Computed values

DFT (r2SCAN) run on 4H-SiC, substitutional Ir on the Si site (Ir_Si), at the 2b Wyckoff position with 4 C nearest neighbours, average distance 1.89 Å finished: distance from the Ir atom to its nearest neighbour, C (charge 0) = 2.01 Å, displacement of the Ir atom from the lattice site (charge 0) = 0.02 Å, distance from the Ir atom to its nearest neighbour, C (charge -1) = 2.03 Å, displacement of the Ir atom from the lattice site (charge -1) = 0.03 Å, distance from the Ir atom to its nearest neighbour, C (charge -2) = 2.08 Å, displacement of the Ir atom from the lattice site (charge -2) = 0.01 Å